DFT results

DFT-PBEsol gives VNbC (space group R3m, No. 160) an in-plane ρ0 × λ (⊥ c) of 10.42 10⁻¹⁶ Ω m² and a c-axis resistivity–mean free path product of 9.209 10⁻¹⁶ Ω m². DFT-PBEsol predicts that BaPd2Si (space group R-3m, No. 166) has an in-plane ρ0 × λ (⊥ c) of 8.180 10⁻¹⁶ Ω m², a c-axis resistivity–mean free path product of 67.11 10⁻¹⁶ Ω m², a Poisson's ratio (Hill) of 0.360, a speed of sound (longitudinal, polycrystalline) of 3.765 km/s, a transverse sound velocity vt of the polycrystalline aggregate of 1.760 km/s and a Debye temperature from elastic constants of 210.8 K. vdW-DF-C09 predicts that SrN2 (space group I4/mmm) has an in-plane ρ0 × λ (⊥ c) of 14.54 10⁻¹⁶ Ω m² and a c-axis resistivity–mean free path product of 6.965 10⁻¹⁶ Ω m². DFT-PBEsol predicts that LaScPt2Zn (space group I-4m2, No. 119) has an in-plane ρ0 × λ (⊥ c) of 12.70 10⁻¹⁶ Ω m², a c-axis resistivity–mean free path product of 19.04 10⁻¹⁶ Ω m², a Poisson's ratio (Hill) of 0.416, a speed of sound (longitudinal, polycrystalline) of 3.642 km/s, a transverse sound velocity vt of the polycrystalline aggregate of 1.381 km/s and a Debye temperature from elastic constants of 171.1 K. DFT-PBEsol predicts that Ti2SiSn (space group I-4m2, No. 119) (keeping the Ti2AlSn lattice) has an in-plane ρ0 × λ (⊥ c) of 13.55 10⁻¹⁶ Ω m² and a c-axis resistivity–mean free path product of 11.93 10⁻¹⁶ Ω m². optB88-vdW predicts that IrPt2 (space group P-3m1, No. 164) has an in-plane ρ0 × λ (⊥ c) of 4.422 10⁻¹⁶ Ω m² and a c-axis resistivity–mean free path product of 4.478 10⁻¹⁶ Ω m². DFT-PBEsol predicts that LaNiCu2 (space group R-3m) (on the lattice of SrNiCu2) has an in-plane ρ0 × λ (⊥ c) of 10.70 10⁻¹⁶ Ω m² and a c-axis resistivity–mean free path product of 15.54 10⁻¹⁶ Ω m². DFT-PBEsol gives WCu (space group P4/mmm, No. 123) (keeping the WIr lattice) an in-plane ρ0 × λ (⊥ c) of 6.708 10⁻¹⁶ Ω m² and a c-axis resistivity–mean free path product of 10.16 10⁻¹⁶ Ω m². DFT-PBEsol predicts that MoIr (space group P-6m2) has an in-plane ρ0 × λ (⊥ c) of 5.956 10⁻¹⁶ Ω m² and a c-axis resistivity–mean free path product of 5.649 10⁻¹⁶ Ω m². DFT-PBEsol gives V3MoRu2 (space group P4/mmm, No. 123) an in-plane ρ0 × λ (⊥ c) of 9.388 10⁻¹⁶ Ω m², a c-axis resistivity–mean free path product of 13.71 10⁻¹⁶ Ω m², a Poisson's ratio (Hill) of 0.319, a speed of sound (longitudinal, polycrystalline) of 6.639 km/s, a transverse sound velocity vt of the polycrystalline aggregate of 3.421 km/s and a Debye temperature from elastic constants of 480.0 K. DFT-PBEsol gives Ti5Zn (space group P4/mmm, No. 123) an in-plane ρ0 × λ (⊥ c) of 7.384 10⁻¹⁶ Ω m², a c-axis resistivity–mean free path product of 14.21 10⁻¹⁶ Ω m², a Poisson's ratio (Hill) of 0.344, a speed of sound (longitudinal, polycrystalline) of 5.673 km/s, a transverse sound velocity vt of the polycrystalline aggregate of 2.768 km/s and a Debye temperature from elastic constants of 366.3 K. DFT (r2SCAN) predicts that YZrP2 (space group P4/mmm) has an in-plane ρ0 × λ (⊥ c) of 15.53 10⁻¹⁶ Ω m² and a c-axis resistivity–mean free path product of 13.97 10⁻¹⁶ Ω m².